DFT results

[r²SCAN] Mg₁₄AlSb (P6̄m2): density = 2.308 g/cm³, mean distance to the nearest neighbour = 3.090 Å, mean distance from the Al site to its 12 nearest neighbours = 3.124 Å
[PET-MAD-S 1.6 (machine-learned potential)] Lu4PN3 (Pm-3m): lowest optical phonon at the zone centre (negative if imaginary) = 73.10 cm⁻¹
[GGA-PBEsol] zinc telluride (P6₃/mmc): density of states within about 0.2 eV of the Fermi level = 0.289 states/eV per atom, mean Fermi velocity = 5.135 10⁵ m/s
[r²SCAN] Na₂CoSnO₄ (C2/m), under biaxial strain of -2% in the (001) plane: largest spin moment on one atom = 2.550 μB, energy relative to the unstrained cell = 6.865 meV/atom, mean in-plane stress, positive in tension = -5.015 GPa